* amorphous InGaZnO4 surface bearing 6.9 OH groups per nm², bis(ethylcyclopentadienyl)ruthenium adsorbed on a full inhibitor layer of aniline (bound by aniline + OH* → C6H6N* + H2O; 4.3 per nm²), 1.16 nm² cell, gas at 10 Pa: transition-state theory on optB88-vdW//r²SCAN+rVV10 (remark: not checked against measurements; one patch of a glass that a learned potential made; the slab has a lower form; with estimated vibrations) log10 of the equilibrium fractional coverage of the molecular (non-dissociated) precursor state at 250 °C, ignoring its reactions -5.4
* W (110), bare, WF6 adsorbed on a full inhibitor layer of acetylacetone (enol) (bound by Hacac → C5H7O2* + ½ H2; 2.7 per nm²), less one molecule per cell,, 1.48 nm² cell, gas at 10 Pa: transition-state theory on rev-vdW-DF2//r²SCAN+rVV10 (remark: not checked against measurements; with estimated vibrations) log10 of the equilibrium fractional coverage of the molecular (non-dissociated) precursor state at 400 °C, ignoring its reactions 0.0
* clean TiN(100) surface, MoO2Cl2 adsorbed on a full inhibitor layer of methanesulfonic acid (bound by MeSO3H → CH3SO3* + ½ H2; 5.6 per nm²), less one molecule per cell,, 1.78 nm² cell, gas at 10 Pa: transition-state theory on optB88-vdW//r²SCAN+rVV10 (remark: not checked against measurements; its electronic state is in doubt; with estimated vibrations) log10 of the equilibrium fractional coverage of the molecular (non-dissociated) precursor state at 400 °C, ignoring its reactions -4.1
* hydroxylated monoclinic ZrO2(-111), with 4.5 bridging OH per nm², carrying the product of Ru(C6H6)(chd) → Ru(C6H6)* + chd, H2 adsorbed, 1.33 nm² cell, gas at 10 Pa: transition-state theory on HSE06-D3(BJ)//r²SCAN+rVV10 (remark: not checked against measurements) log10 of the equilibrium fractional coverage of the molecular (non-dissociated) precursor state at 250 °C, ignoring its reactions -8.0
* Cu (110), bare, bis(ethylcyclopentadienyl)ruthenium adsorbed on a full inhibitor layer of (dimethylamino)trimethylsilane (bound by SiMe3(NMe2) → SiC5H14N* + ½ H2; 1.9 per nm²), 1.08 nm² cell, gas at 10 Pa: transition-state theory on rev-vdW-DF2//r²SCAN+rVV10 (remark: not checked against measurements; with estimated vibrations) log10 of the equilibrium fractional coverage of the molecular (non-dissociated) precursor state at 250 °C, ignoring its reactions -8.5
* amorphous SiO2 surface bearing 4.1 OH groups per nm², MoO2Cl2 adsorbed on a full inhibitor layer of (dimethylamino)dimethyl(3,3,3-trifluoropropyl)silane (bound by SiMe2(C2H4CF3)(NMe2) + H* → SiC5H10F3* + C2H7N; 2.1 per nm²), 1.45 nm² cell, gas at 10 Pa: transition-state theory on r²SCAN+rVV10 (remark: not checked against measurements; one patch of a glass that a learned potential made; the slab has a lower form; with estimated vibrations) log10 of the equilibrium fractional coverage of the molecular (non-dissociated) precursor state at 400 °C, ignoring its reactions -9.2
* amorphous Al2O3 bearing 7.2 fluorine atoms per square nanometer, bis(ethylbenzene)molybdenum adsorbed, 2.22 nm² cell, gas at 10 Pa: transition-state theory on rev-vdW-DF2//r²SCAN+rVV10 (remark: not checked against measurements; a structure isn't fully relaxed; one patch of a glass that a learned potential made; the slab has a lower form) log10 of the equilibrium fractional coverage of the molecular (non-dissociated) precursor state at 250 °C, ignoring its reactions -4.2
* amorphous HfO2 with 6.7 OH per nm², bis(tert-butylimido)bis(dimethylamido)molybdenum adsorbed, 2.39 nm² cell, gas at 10 Pa: transition-state theory on HSE06-D3(BJ)//r²SCAN+rVV10 (remark: not checked against measurements; one patch of a glass that a learned potential made) log10 of the equilibrium fractional coverage of the molecular (non-dissociated) precursor state at 250 °C, ignoring its reactions -3.2
* Ru (0001), bare, triisobutylaluminium adsorbed on a full inhibitor layer of aniline (bound by aniline → C6H6N* + ½ H2; 1.9 per nm²), less one molecule per cell,, 1.57 nm² cell, gas at 10 Pa: transition-state theory on optB88-vdW//r²SCAN+rVV10 (remark: not checked against measurements; with estimated vibrations) log10 of the equilibrium fractional coverage of the molecular (non-dissociated) precursor state at 250 °C, ignoring its reactions 0.0
* a-Ta2O5/O-MoO2(acac)* with 4.7 OH nm⁻², formed via O-H* + MoO2(acac)2 → O-MoO2(acac)* + Hacac, H2 adsorbed, 1.27 nm² cell, gas at 10 Pa: transition-state theory on optB88-vdW//r²SCAN+rVV10 (remark: not checked against measurements; one patch of a glass that a learned potential made; the precursor's own reaction is doubtful; the reference surface relaxed to a lower form; the slab has a lower form) log10 of the equilibrium fractional coverage of the molecular (non-dissociated) precursor state at 250 °C, ignoring its reactions -7.6
* bare Pt(111), tetrakis(dimethylamido)hafnium adsorbed on a full inhibitor layer of acetic acid (bound by AcOH → C2H3O2* + ½ H2; 7.2 per nm²), 1.67 nm² cell, gas at 10 Pa: transition-state theory on r²SCAN+rVV10 (remark: not checked against measurements; with estimated vibrations) log10 of the equilibrium fractional coverage of the molecular (non-dissociated) precursor state at 250 °C, ignoring its reactions -10.6
* Mo (110), bare, tricarbonyl(trimethylenemethane)ruthenium adsorbed on a full inhibitor layer of acetylacetone (enol) (bound by Hacac → C5H7O2* + ½ H2; 3.3 per nm²), less one molecule per cell,, 1.54 nm² cell, gas at 10 Pa: transition-state theory on rev-vdW-DF2//r²SCAN+rVV10 (remark: not checked against measurements; it binds more strongly between the inhibitors; rates may be too high at low temperature; with estimated vibrations) log10 of the equilibrium fractional coverage of the molecular (non-dissociated) precursor state at 250 °C, ignoring its reactions -10.1